Calculated properties

Crystal, Space group, Case, Method, Remark, Result
Sb_3 cluster on the hydroxylated (1̄11) surface of monoclinic HfO₂ with 2.3 nm⁻² terminal OH and 2.3 nm⁻² bridging OH, -, lowest heaped or upright form, r2SCAN+rVV10, -, shortest Sb-Sb distance within the cluster 2.75 Å; shortest distance to a surface O atom 2.15 Å; net Bader charge on the cluster 0.10 e; net Hirshfeld spin moment on the cluster 0.9 μB; adhesion energy against the free cluster frozen in this shape (positive if bound) 1.40 eV
bare MgO(100) surface, -, "Si atom (bonded to 3 H and N, and to O of the surface) of intact adsorbed SiH3(NMe2), coverage 0.71 per nm²", r2SCAN on r2SCAN+rVV10 geometries, -, "Bader charge of Si (ground state) 2.87 e; Bader charge of Si (with the core hole, counting its charge) 2.29 e; adsorbate's gain of Bader electrons with the core hole (which overstates the charge transfer) 0.29"
"4H-SiC(0001), with one OH on each top Si atom", -, "Al atom (bonded to 3 C, and to O of the surface) of intact adsorbed AlMe3, coverage 1.02 per nm²", HSE06 ΔSCF on r2SCAN+rVV10 geometries, not checked against measurements; an idealized termination, core-level Al 2p3/2 binding-energy shift (relative to Al bonded to 3 C in gaseous AlMe3) -2.17 eV
CdTe, -, "Na(Cd)–Hᵢ center, in its lowest form at each charge", DD-r2SCAN, not checked against measurements, lowest principal value of the elastic dipole (positive if it expands the crystal) (charge 0) -0.4 eV; middle principal value of the elastic dipole (positive if it expands the crystal) (charge 0) 3.5 eV; highest principal value of the elastic dipole (positive if it expands the crystal) (charge 0) 3.5 eV
"N-covered Si(100) at 6.8 N atoms/nm², starting from the clean p(2×2) buckled-dimer surface", -, 1.18 nm² cell, HSE06//r2SCAN+rVV10, "a rebuilt layer, which a real surface needn't reach; r2SCAN+rVV10 missed its lab check on level shifts", shift of the vacuum level from the unmodified surface (against the potential deep in the slab) 0.24 eV
reaction Al(N(CH3)2)3* + ZrCpCl3* → Al(N(CH3)2)3Cl* + ZrCpCl2* on Al-terminated D023-ZrAl3(110), -, -, harmonic transition-state theory on rev-vdW-DF2, this method missed its lab check on barriers, "log10 of the forward rate constant in s⁻¹ (200 °C, per site at unit coverages) 0.0; log10 of the forward rate constant in s⁻¹ (300 °C, per site at unit coverages) 2.1; log10 of the forward rate constant in s⁻¹ (400 °C, per site at unit coverages) 3.7; log10 of the backward rate constant in s⁻¹ (300 °C, per site at unit coverages) 2.6"
SiH₃SiH₂SiH₂ adsorbed on Si-terminated NbSi₂(101̄2) precovered with 16.9 Nb per nm², -, 1.53 nm² cell, optB88-vdW//rev-vdW-DF2, the same calculation in rev-vdW-DF2 missed its lab check on clean surfaces; the surface itself rearranges; the layer rearranges into a lower form than its reference; an adsorbed state may be short-lived; the layer is metastable, formation energy (against SiH4(g) and H2(g)) -3.77 eV
SiO₂ in a low-density amorphous state, -, "reaction Si-O + NH3 → Si-NH2 + H-O of one molecule with one Si-O bond, lowest found in a search over such bonds", r2SCAN+rVV10, this method missed its lab check on reaction energies; the glass is a bond-switching model, "reaction energy (from the free gas and the empty glass, negative if favourable) -0.17 eV"
amorphous Ga-Zn oxide (Ga:Zn = 1:1), -, "O atom (bonded to 1 Ga and 3 Zn; 3.03 Å from the defect) at interstitial H (charge -1; as a hydroxyl; nearest metals Ga at 2.5 Å, Zn at 2.6 Å, Zn at 2.7 Å, Ga at 2.7 Å and Ga at 3.6 Å)", HSE06 on r2SCAN geometries, such values missed their lab check; a learned potential made the glass; metals trap two of the electrons; includes a lasting rearrangement of the glass, quadrupole coupling C_Q of ¹⁷O 2.54 MHz
hexagonal InP, P6₃mc, "wurtzite structure, in tension along [2-1-10], other stresses relaxed", DFT (r2SCAN), -, strain energy (at 1% tensile strain) 0.7 meV/atom; strain energy (at 2.5% tensile strain) 4.5 meV/atom; strain energy (at 5% tensile strain) 17.1 meV/atom; strain energy (at 7.5% tensile strain) 36.7 meV/atom; strain energy (at 10% tensile strain) 62.0 meV/atom; strain energy (at 12.5% tensile strain) 91.9 meV/atom
gaseous Zr(NMe2)(OH)3, -, name: (dimethylamido)trihydroxozirconium, binary-encounter-Bethe (BEB) theory on G0W0 levels//ωB97X-D3(BJ), not checked against measurements, peak total electron-impact ionization cross section 19.9 Å²; electron energy at the peak of the ionization cross section 80 eV
amorphous-phase LaAlO₃, -, "one H2 molecule, at one cell's lowest site, centred 2.44 Å from the nearest atom of the undisturbed glass, closest contact H to O 2.28 Å", r2SCAN on r2SCAN+rVV10 geometries, not checked against measurements; a learned potential made the glass; a structure isn't fully relaxed, "solution energy (from the free gas, negative if bound) 0.10 eV"
one substitutional bromine atom on the molybdenum sublattice 4.6 Å below the hexagonal MoSi₂(101̄1) surface terminated by silicon, -, Br relaxes off the site, BEEF-vdW on rescaled rev-vdW-DF2 geometries, the same calculation in rev-vdW-DF2 missed its lab check on pure metals; a host atom moved far off its site, "substitution energy (Br taken from gaseous HBr minus ½ H2, Mo returned to solid Mo) 6.49 eV"
monoclinic ZnGaInO₄, P2/m, "W(In)–Fᵢ center, with its cations ordered, on the In site with 6 O neighbours at a mean 2.19 Å, net spin 0 μB at charge +2 and 1 μB at charge +1, in a metastable form at charge +1", HISS, "such barriers missed their lab check, and real ones can be far lower", Marcus capture barrier (electron capture at charge +2) 0.00 eV; classical capture barrier from the configuration-coordinate curves (hole capture at charge +1) 0.66 eV; Marcus capture barrier (hole capture at charge +1) 0.51 eV
wurtzite GaN, P63mc, "F on N's site next to Mn on Ga's site, charge +2, spin 2, about Cs symmetry, nucleus: Ga with 4 N at 1.93 to 1.98 Å, 3.13 Å from the atom with the most spin, mean of 2 alike", hybrid DFT (HSE06), the isotropic part lacks core polarization, principal ⁶⁹Ga hyperfine value (smallest in size) 8.33 MHz; principal ⁶⁹Ga hyperfine value (middle in size) 8.74 MHz; principal ⁶⁹Ga hyperfine value (largest in size) 10.5 MHz
clean Cu(100), -, "Cl atom (bonded to 4 Cu of the surface) of reacted HCl (split into Cl (on Cu) and H (on Cu)), coverage 0.99 per nm²", r2SCAN ΔSCF on r2SCAN+rVV10 geometries, not checked against measurements; other products may be lower, "core-level Cl 2p3/2 binding-energy shift (relative to Cl bonded to H in gaseous HCl, after adding the adsorbate-free surface's work function) -4.12 eV; initial-state part of the Cl 2p3/2 shift (relative to Cl bonded to H in gaseous HCl, after adding the adsorbate-free surface's work function) 0.29 eV; final-state (screening) part of the Cl 2p3/2 shift (relative to Cl bonded to H in gaseous HCl, after adding the adsorbate-free surface's work function) -4.41 eV"
"In-Ga-Zn oxide (amorphous, 10:1:1 metal atomic ratio)", -, "O atom (bonded to 4 In; 2.98 Å from the defect) at an O vacancy with one H 2.1 Å away (charge -1; as H on metal; the missing O was bonded to 3 In and 1 Zn; the metals nearest to the vacant site are In at 1.6 Å, In at 1.8 Å, Zn at 2.4 Å, In at 2.8 Å and In at 3.5 Å)", HSE06 on r2SCAN geometries, "such values missed their lab check; a learned potential made the glass; it may ionize in a larger cell; metals trap two of the electrons, and in HSE06 such forms are almost never as stable as charge +1; the sign means little, as η is near 1", quadrupole coupling C_Q of ¹⁷O -1.57 MHz
monoclinic ZrO₂, -, "substitutional vanadium on the Zr site, in its lowest form at each charge", DD-r2SCAN, not checked against measurements, transition level above valence band (0/-1) 2.68 eV; pressure coefficient of the transition level's height above the valence band (0/-1) 20 meV/GPa; pressure coefficient of the transition level's depth below the conduction band (0/-1) -18 meV/GPa
a single As adatom on bare GaAs(110), -, -, transition-state theory on r2SCAN+rVV10, this method missed its lab check on barriers; the search for paths was incomplete; a lower route may have been missed, rate per path of hopping in the easiest direction (25 °C) 1e-05 s⁻¹; rate per path of hopping in the easiest direction (100 °C) 0.037 s⁻¹; rate per path of hopping in the easiest direction (250 °C) 420 s⁻¹; rate per path of hopping in the easiest direction (400 °C) 75000 s⁻¹
interstitial H near the amorphous SiO₂/β-Ga₂O₃(2̄01) interface, -, "1.5 Å into the amorphous SiO2 from interface 2, bonded to 1 O at charge +1, bonded to 1 Ga at charge -1", DFT (r2SCAN), "one site in one model; the H stays a proton, with its electrons on the stack's own atoms; the same calculation in HSE06 missed its lab check", effective correlation energy U (charge 0) -1.63 eV
amorphous indium zinc oxide with an atomic In:Zn ratio of 1:2, -, "Zn atom (with a share of the trapped electrons; neighbours O at 1.94, 1.95 and 2.00 Å; nearest metal In at 2.61 Å; 3.31 Å from the defect) at interstitial H (charge -1; as a hydroxyl; nearest metals In at 2.5 Å, In at 2.6 Å, In at 2.8 Å, In at 2.9 Å and In at 3.3 Å)", DFT (r2SCAN), "such values missed their lab check; a learned potential made the glass; metals trap two of the electrons, and in HSE06 such forms are almost never as stable as charge +1; includes a lasting rearrangement of the glass", quadrupole coupling C_Q of ⁶⁷Zn 11.6 MHz; field-gradient asymmetry η 0.41
"amorphous Si₂N₂O with surface concentrations [NH₂] = 1.7 nm⁻², [OH] = 3.4 nm⁻² and [NH] = 3.4 nm⁻²", -, "etch step (*NH)2(*O)SiF + HF(g) → (*NH)2SiF2 + *OH (HF breaking the Si-O back bond, with a neighbouring group of the surface as the proton's relay), at the Si that starts bonded to F at 1.59, O at 1.64, N at 1.69 and N at 1.71 Å, whose 1.64 Å bond breaks, 1.18 nm² cell", r2SCAN+rVV10, "not checked against measurements; its edge-sharing tetrahedra may be unusually reactive; one patch of a glass that a learned potential made; one site of one small amorphous model; the surface is metastable, as it has a lower form", reaction energy (from the separated reactants to the product) -0.76 eV
amorphous-phase La₂Hf₂O₇, -, "reaction Hf-O + H2 → Hf-H + H-O of one molecule with one Hf-O bond, at one 1.98 Å bond picked for a low transition state, with the attacked Hf bonded to 6 O, and the leaving O to 1 Hf and 2 La at angles of 106° and 128° to the bond", r2SCAN+rVV10, "a learned potential made the glass; other bonds change too; rough, as the saddle's unstable mode wasn't resolved; the attacked bond doesn't fully break; the energy may include a settling of the glass", zero-point correction to the transition-state energy (relative to the free gas and the empty glass) 0.15 eV
amorphous In-Ga oxide (In:Ga = 1:2), -, "Ga atom (bonded to 4 O; 2.84 Å from the defect) at interstitial H (charge -1; as H on metal; nearest metals Ga at 1.5 Å, Ga at 1.9 Å, Ga at 2.8 Å, In at 3.0 Å and Ga at 3.1 Å)", HSE06 on r2SCAN geometries, such values missed their lab check; a learned potential made the glass; usually not the lowest form at this charge, quadrupole coupling C_Q of ⁷¹Ga 16.6 MHz